Pt-first type-A CoSi2 contact to 3 × 10²⁰ cm⁻³ doped Si with 1/3 monolayer of P in atomic plane 2 by LDA → electron barrier height -0.0894 eV, work of separation 2.63 J/m^2, depth at which the Fermi level lies in the slab's own bands 0.089 eV, base-10 logarithm of the contact resistivity to p-type material -8.42 Ω cm²
B-type NiSi2/Si (1/3 P in plane 0, doping 2.5 × 10²⁰ cm⁻³) by LDA → electron barrier height 0.262 eV, work of separation 2.73 J/m^2, depth at which the Fermi level lies in the slab's own bands 0.00 eV, base-10 logarithm of the contact resistivity to p-type material -8.86 Ω cm²